Computed values

Within HSE06 hybrid DFT, GaZnScSi in No. 47 (constrained to the ScZnGaAl lattice) is found to have a density of states within about 0.2 eV of the Fermi energy of 0.358 states/eV per atom.
Within SCAN+rVV10, PdLa3Ba in No. 221 is found to have a density of states within about 0.2 eV of the Fermi energy of 2.213 states/eV per atom.
Within HSE06 hybrid DFT, Cu3AuMg4 in No. 123 is found to have a density of states within about 0.2 eV of the Fermi energy of 0.248 states/eV per atom.
Within DFT (PBEsol), ordered Sn0.1Si0.9 in No. 160 (constrained to the GeSi9 lattice) is found to have a density of states within about 0.2 eV of the Fermi energy of 0.097 states/eV per atom.
InLaY2O in No. 123 was studied in HSEsol, where its density of states within about 0.2 eV of the Fermi energy equals 0.563 states/eV per atom.
NiLaGe in No. 187 was studied in vdW-DF-cx, where its density of states within about 0.2 eV of the Fermi energy equals 0.929 states/eV per atom and its Fermi-surface average of vF equals 3.016 10⁵ m/s.
Within rev-vdW-DF2, Ga4NP2Bi in No. 25 is found to have a density of states within about 0.2 eV of the Fermi energy of 0.240 states/eV per atom.
Within MS-B86bl, CoIrW2 in No. 139 is found to have a density of states within about 0.2 eV of the Fermi energy of 0.467 states/eV per atom and a Fermi-surface average of vF of 6.761 10⁵ m/s.
GaTi2 in No. 63 was studied in r²SCAN+SOC, where its density of states within about 0.2 eV of the Fermi energy equals 0.858 states/eV per atom.
Within WC, SnGaSb in No. 164 is found to have a density of states within about 0.2 eV of the Fermi energy of 0.055 states/eV per atom.
Within HSE06 hybrid DFT, MoNb5 in No. 65 is found to have a density of states within about 0.2 eV of the Fermi energy of 0.858 states/eV per atom.
Ga2YGe2 in No. 139 was studied in r2SCAN meta-GGA, where its density of states within about 0.2 eV of the Fermi energy equals 0.327 states/eV per atom, its free-carrier plasma energy averaged over all directions equals 7.177 eV, its in-plane Drude plasma frequency equals 8.520 eV, its ħω_p,c equals 3.057 eV, its directionally averaged resistivity–mean free path product equals 10.80 10⁻¹⁶ Ω m² and its basal-plane ρλ equals 7.912 10⁻¹⁶ Ω m².
Within MGGAC, TiBa2S2Te2 in No. 139 is found to have a density of states within about 0.2 eV of the Fermi energy of 0.099 states/eV per atom.
In6Ir in No. 123 (at 2 GPa) was studied in DFT (PBEsol) (remark: doubtful), where its density of states within about 0.2 eV of the Fermi energy equals 0.452 states/eV per atom.
Within DFT-LDA, PbNiRhCd in No. 216 is found to have a density of states within about 0.2 eV of the Fermi energy of 0.750 states/eV per atom and a Fermi-surface average of vF of 4.673 10⁵ m/s.
ZrBaP2 in No. 166 was studied in GAM, where its density of states within about 0.2 eV of the Fermi energy equals 0.143 states/eV per atom.